Computed values

Crystal, Space group, Theory, Remark, Result
tantalum monophosphide, I41md, r²SCAN+rVV10//rev-vdW-DF2, not checked against measurements, "formation enthalpy at 298 K including harmonic vibrational contributions, with solid Ta and black phosphorus as reference states -1.043 eV/atom"
triclinic tungstia, P-1, r²SCAN+rVV10//rev-vdW-DF2, not checked against measurements; has imaginary modes, enthalpy of formation at 298 K from solid W and O2 gas at 1 bar (harmonic approximation) -2.317 eV/atom
platinum(IV) fluoride, Fdd2, r²SCAN+rVV10//rev-vdW-DF2, not checked against measurements; has imaginary modes, enthalpy of formation at 298 K from solid Pt and F2 gas at 1 bar (harmonic approximation) -1.442 eV/atom
pyrite-type nickel diphosphide, -, r²SCAN+rVV10//rev-vdW-DF2, not checked against measurements, "formation enthalpy at 298 K including harmonic vibrational contributions, with solid Ni and black phosphorus as reference states -0.444 eV/atom"
zirconium(II) bromide, R-3, r²SCAN+rVV10//rev-vdW-DF2, not checked against measurements; has imaginary modes; open d shells are described poorly without a U, enthalpy of formation at 298 K from solid Zr and Br2 gas at 1 bar (harmonic approximation) -1.646 eV/atom
Pd5B2, C2/c, RPBE//rev-vdW-DF2, not checked against measurements; counts from a falsely ferromagnetic state of an element, heat of formation at 298 K from harmonic phonons -0.268 eV/atom
Pd2Zn, Pnma, RPBE//rev-vdW-DF2, not checked against measurements; counts from a falsely ferromagnetic state of an element, heat of formation at 298 K from harmonic phonons -0.449 eV/atom
σ-Ta2Al, P42/mnm, r²SCAN+rVV10//rev-vdW-DF2, -, heat of formation at 298 K from harmonic phonons -0.293 eV/atom